ferberite (FeWO4) (P2/c), (001) surface, 4.9 Å film
functional: HSE06 hybrid DFT
max. atomic spin moment ms: 3.421 Bohr magnetons

hexagonal Rb2GeF6 (P63mc, No. 186), Ra_Rb center (site 1 of 2), 1 in every 8 substituted
functional: HSE06 hybrid DFT
substitution energy E_sub: -0.1 eV

Y4BiAs2Se (P2/m, No. 10), neutral Y_Bi center, 32-atom supercell, elemental reference states
functional: DFT (PBEsol)
ΔEf: 5.4 eV

Y2Mo2Ge2C, film with its surfaces parallel to the (100) planes, thickness t ≈ 9 Å (ordered-cell indices), Cr substitution at the outermost Mo sites
functional: DFT (PBEsol)
electronic DOS in a window of about ±0.2 eV centered on the Fermi energy: 0.673 states/eV per atom
spin polarization around the Fermi energy: 17.96 %
max. atomic spin moment ms: 2.328 Bohr magnetons

CsBe2I5 (C2, No. 5), neutral V_Be center, supercell of 32 atoms
functional: DFT (PBEsol)
average outward displacement of the defect's nearest neighbors: -0.088 Å
maximum host-atom displacement: 1.969 Å

CaGa4O7 (C2/c)
functional: PBE0
calculated maximum gap around the Fermi energy: 5.194 eV
calculated E_LUMO − E_HOMO: 5.194 eV

Sc4HfN4 (R-3m, No. 166)
functional: MACE-MPA-0 (machine-learned potential)
remark: without LO-TO splitting
highest phonon wavenumber at q = 0 (without LO–TO splitting): 540 cm⁻¹

Sc2ZrGa2 (P4/mbm, No. 127), Sn_Ga center, 1 in every 12 substituted
functional: r2SCAN meta-GGA
length of lattice vector a: 7.665 Å
length of lattice vector c: 3.452 Å
mean distance between the dopant and its 11 nearest neighbours: 3.045 Å
change in cell volume per atom: 1.224 %

Heusler TiCu2Al, vanadium dopant on a Ti site, 25% V substitution
functional: PBEsol+SOC
remark: doubtful
total spin magnetic moment of the cell: 2.114 Bohr magnetons

Y8ON5 (Cmmm)
functional: DFT (PBEsol)
remark: doubtful: it relaxed to a cell whose proportions differ from the given one's by over 8%
E_form: -1.8 eV per atom

AgCu4 (I4/mmm), (110) surface, 5.6 Å film
functional: DFT (PBEsol)
workfunction: 4.7 eV

K3RbLi4Te4 (I4mm, No. 107)
functional: r2SCAN meta-GGA
mean atomic volume: 31 Å3/atom

SrPdBi2O6 (R3), Te substituting for Bi (site 2 of 2), 1 in 8
functional: r2SCAN meta-GGA
remark: doubtful: the cells may differ in a second way, such as a distortion that only some of them made, so their differences needn't come from the stated change
change in cell volume per atom: 1.322 %

Sr3Al2Ge4 (C2/m), (110) surface, 7.9 Å film
functional: r2SCAN meta-GGA
mean NN distance: 2.725 Å
geometric slab thickness excluding atomic radii: 7.007 Å
minimum nearest-neighbour distance: 2.473 Å

Bi2Sb2Se3Te3 (P2/m)
functional: DFT-LDA
remark: doubtful: it includes the strain energy of another functional's geometry
E_form: -0.2 eV per atom

Lu2Si2O7 (P21/c, No. 14)
functional: r2SCAN+rVV10
remark: doubtful
harmonic mean of the directional hole effective masses: 1.855 m_e